First-principles data

[rev-vdW-DF2//r2SCAN+rVV10] clean (100)-oriented TiN surface, reaction C4H7O2* + H2 → nPrCOOH + H* at a full inhibitor layer of butanoic acid (bound by nPrCOOH → C4H7O2* + ½ H2; 5.6 per nm²), 1.78 nm² of surface per supercell (remark: r2SCAN+rVV10 missed its lab check on layers' densities and losses; other bonds change too): activation energy Ea referenced to the adsorbed state = 2.49 eV, transition-state level, with the zero of energy at the separated reactants = 2.44 eV, adsorbed-product state energy with respect to the isolated reactants = 1.32 eV, overall reaction energy, separated reactants to separated products = 2.58 eV, desorption energy E_des of the gas-phase product = 1.27 eV
[ωB97M-V//r2SCAN+rVV10] amorphous HfO2 with 6.7×10¹⁴ OH/cm², reaction C2H3O2* + H2O → AcOH + OH* at a full inhibitor layer of acetic acid (bound by AcOH + OH* → C2H3O2* + H2O; 6.7 per nm²), 1.19 nm² of surface per supercell (remark: r2SCAN+rVV10 missed its lab check on layers' densities and losses; a lower path may exist; an unconfirmed saddle; one patch of a glass that a learned potential made; the top comes before the co-reactant splits): activation energy Ea referenced to the adsorbed state = 1.16 eV, transition-state level, with the zero of energy at the separated reactants = 0.56 eV
[RPBE//r2SCAN+rVV10] bare Cu(100), reaction Ru(EtCp)2 → C14H17Ru* + H* (by C-H scission; Ru(EtCp)2 = bis(ethylcyclopentadienyl)ruthenium), 1.01 nm² cell (remark: r2SCAN+rVV10 missed its lab check on barriers; crowded by its periodic images): activation energy Ea referenced to the adsorbed state = 1.61 eV
[r2SCAN+rVV10] (0001) surface of β-Si3N4 with 6.0 OH and 6.0 NH groups per square nanometre, reaction N-H* + Mo(PhEt)2 → N-Mo(PhEt)(PhEt·H)* (Mo(PhEt)2 = bis(ethylbenzene)molybdenum), 1.50 nm² of surface per supercell (remark: this method missed its lab check on barriers; a lower path may exist; a structure isn't fully relaxed; its electronic state is in doubt; the slab has a lower form): activation energy Ea referenced to the adsorbed state = 4.87 eV, transition-state level, with the zero of energy at the separated reactants = 3.94 eV
[r2SCAN+rVV10] methylated amorphous SiO2 (a model of SiOCH), with 2.8 Si-CH3 and 1.4 OH per nm², reaction O-H* + Cu(hfac)2 → O-Cu(hfac)* + Hhfac (Cu(hfac)2 = bis(hexafluoroacetylacetonato)copper), 2.90 nm² cell (remark: this method missed its lab check on barriers; one patch of a glass that a learned potential made; the slab may have a lower form): activation energy Ea referenced to the adsorbed state = 1.28 eV, transition-state level, with the zero of energy at the separated reactants = 0.00 eV
[r2SCAN+rVV10] Si(110), with one H on each top Si atom, reaction Si-H* + MoOCl4 → Si-(MoOCl4·H)*, 1.25 nm² cell (remark: this method missed its lab check on barriers; an electron probably moves on adsorption; the path was followed in a higher electronic state): activation energy Ea referenced to the adsorbed state = 1.20 eV
[rev-vdW-DF2//r2SCAN+rVV10] bare Co(0001), reaction Co(CO)3(NO) → O* + C3CoNO3*, 0.84 nm² cell (remark: r2SCAN+rVV10 missed its lab check on barriers): activation energy Ea referenced to the adsorbed state = 0.56 eV, transition-state level, with the zero of energy at the separated reactants = -2.01 eV
[r2SCAN+rVV10] clean Ru(0001) surface, reaction C8H20NSi* → CH2* + C7H18NSi* at a full inhibitor layer of butyl(dimethylamino)dimethylsilane (bound by SiMe2(nBu)(NMe2) → SiC8H20N* + ½ H2; 1.9 per nm²), 1.57 nm² of surface per supercell (remark: this method missed its lab check on layers' densities and losses): energy barrier = 0.27 eV